First-principles data

Task: estimate the DFT-r2SCAN result for an O atom (bonded to 1 In, 1 Ga and 1 Zn; 3.76 Å from the defect) at an O vacancy (charge +2; the missing O was bonded to 1 Ga and 3 Zn; nearest metals Zn at 2.1 Å, Zn at 2.1 Å, Ga at 2.1 Å, Zn at 2.3 Å and Ga at 3.1 Å) in non-crystalline InGaZnO4 (remark: such values missed their lab check; a learned potential made the glass).
Answer: ¹⁷O quadrupolar coupling constant C_Q -3.94 MHz and quadrupole asymmetry parameter η 0.81

Task: estimate the HSE06 on r2SCAN geometries result for an O atom (bonded to 2 In and 1 Ga; 3.40 Å from the defect) at an O vacancy (charge +2; the missing O was bonded to 2 In and 1 Zn; nearest metals Zn at 2.0 Å, In at 2.4 Å, In at 2.5 Å, In at 3.4 Å and In at 3.5 Å) in amorphous phase of In-Ga-Zn-O with 5:1:3 cation stoichiometry (remark: such values missed their lab check; a learned potential made the glass).
Answer: ¹⁷O quadrupolar coupling constant C_Q 5.42 MHz

Task: estimate the HSE06 on r2SCAN geometries result for an O atom (bonded to 2 In and 1 Ga; 3.60 Å from the defect) at interstitial H (charge -1; as a hydroxyl; nearest metals Ga at 2.6 Å, In at 2.6 Å, In at 2.6 Å, In at 2.7 Å and In at 3.2 Å) in amorphous In-Ga oxide (In:Ga = 1:1) (remark: such values missed their lab check; a learned potential made the glass; it may ionize in a larger cell; metals trap two of the electrons, and in HSE06 such forms are almost never as stable as charge +1).
Answer: ¹⁷O quadrupolar coupling constant C_Q 6.36 MHz

Task: estimate the DFT-r2SCAN result for an O atom (bonded to 2 In and 2 Zn; 3.06 Å from the defect) at interstitial H (charge -1; as a hydroxyl; nearest metals Zn at 2.5 Å, In at 2.6 Å, In at 2.6 Å, Ga at 2.7 Å and Zn at 2.9 Å) in amorphous In-Ga-Zn oxide (In:Ga:Zn = 5:1:6) (remark: such values missed their lab check; a learned potential made the glass; it may ionize in a larger cell; metals trap two of the electrons, and in HSE06 such forms are almost never as stable as charge +1).
Answer: ¹⁷O quadrupolar coupling constant C_Q 3.94 MHz and quadrupole asymmetry parameter η 0.19

Q: What does LAK on r2SCAN geometries give for an O atom (bonded to 3 In and 1 Zn; to 3 In without the defect; 3.15 Å from the defect) at interstitial H (charge -1; as a hydroxyl; nearest metals Zn at 2.6 Å, In at 2.7 Å, In at 2.8 Å, In at 3.0 Å and Ga at 3.2 Å) in amorphous In-Ga-Zn oxide (In:Ga:Zn = 2:2:1) (remark: such values missed their lab check; a learned potential made the glass; metals trap two of the electrons, and in HSE06 such forms are almost never as stable as charge +1; includes a lasting rearrangement of the glass)?
A: The ¹⁷O quadrupolar coupling constant C_Q is -2.64 MHz.

Q: What does HSE06 on r2SCAN geometries give for an O atom (bonded to 2 Ga and 1 Zn; 2.90 Å from the defect) at an O vacancy holding one H (charge -1; as H on metal; the missing O was bonded to 1 In and 3 Zn; nearest metals Zn at 1.6 Å, Zn at 1.8 Å, In at 2.0 Å, Zn at 2.1 Å and Zn at 3.5 Å) in amorphous phase of In-Ga-Zn-O with 1:1:4 cation stoichiometry (remark: such values missed their lab check; a learned potential made the glass; it may ionize in a larger cell; metals trap two of the electrons, and in HSE06 such forms are almost never as stable as charge +1)?
A: The ¹⁷O quadrupolar coupling constant C_Q is 3.85 MHz.

Task: estimate the HSE06 on r2SCAN geometries result for an O atom (bonded to 1 In, 1 Ga and 1 Zn; 3.34 Å from the defect) at an O vacancy (charge +2; the missing O was bonded to 1 Ga and 3 Zn; nearest metals Zn at 1.9 Å, Zn at 2.4 Å, Ga at 2.8 Å, Zn at 3.0 Å and Zn at 3.1 Å) in amorphous phase of In-Ga-Zn-O with 1:3:6 cation stoichiometry (remark: such values missed their lab check; a learned potential made the glass).
Answer: ¹⁷O quadrupolar coupling constant C_Q 5.31 MHz

Q: What does LAK on r2SCAN geometries give for an O atom (neighbours Ga at 1.85 Å (which has 4 O), Ga at 1.89 Å (5 O), Ga at 2.04 Å (5 O); 2.37 Å from the defect) at an O vacancy (charge +2; the missing O was bonded to 3 Ga; nearest metals Ga at 2.1 Å, Ga at 2.1 Å, Ga at 2.3 Å, Ga at 2.7 Å and Ga at 3.1 Å) in non-crystalline Ga2O3 (remark: such values missed their lab check; a learned potential made the glass)?
A: The ¹⁷O quadrupolar coupling constant C_Q is 6.31 MHz and the quadrupole asymmetry parameter η is 0.40.

Task: estimate the HSE06 on r2SCAN geometries result for an O atom (neighbours Ga at 1.80 Å (which has 4 O), Zn at 1.91 Å (4 O), In at 2.19 Å (5 O); 2.47 Å from the defect) at interstitial H (charge -1; as H on metal; nearest metals In at 1.8 Å, Zn at 2.0 Å, In at 2.8 Å, In at 2.9 Å and Ga at 2.9 Å) in amorphous In-Ga-Zn oxide (In:Ga:Zn = 2:1:1) (remark: such values missed their lab check; a learned potential made the glass; usually not the lowest form at this charge).
Answer: ¹⁷O quadrupolar coupling constant C_Q 4.34 MHz and quadrupole asymmetry parameter η 0.35

Q: What does LAK on r2SCAN geometries give for an O atom (bonded to 2 In and 1 Ga; to 2 In and 2 Ga without the defect; 2.42 Å from the defect) at an O vacancy (charge +2; the missing O was bonded to 1 In and 2 Ga; nearest metals In at 2.2 Å, Ga at 2.2 Å, Ga at 2.3 Å, In at 3.4 Å and Zn at 3.4 Å) in amorphous phase of In-Ga-Zn-O with 2:3:1 cation stoichiometry (remark: such values missed their lab check; a learned potential made the glass)?
A: The ¹⁷O quadrupolar coupling constant C_Q is 4.10 MHz.

Task: estimate the LAK on r2SCAN geometries result for an O atom (bonded to 2 Ga and 1 Zn; 2.59 Å from the defect) at an O vacancy holding one H (charge +1; as H on metal; the missing O was bonded to 1 In and 3 Ga; nearest metals Ga at 1.6 Å, Ga at 2.3 Å, In at 2.4 Å, Ga at 2.5 Å and Ga at 3.1 Å) in amorphous In-Ga-Zn oxide (In:Ga:Zn = 1:3:2) (remark: such values missed their lab check; a learned potential made the glass; the sign means little, as η is near 1).
Answer: ¹⁷O quadrupolar coupling constant C_Q -5.28 MHz

Q: What does LAK on r2SCAN geometries give for an O atom (bonded to 2 Ga and 1 Zn at 1.83 to 1.90 Å) in amorphous phase of In-Ga-Zn-O with 1:4:1 cation stoichiometry (defect-free, quenched sample 1) (remark: such values missed their lab check; a learned potential made the glass; the sign means little, as η is near 1)?
A: The ¹⁷O quadrupolar coupling constant C_Q is -4.58 MHz.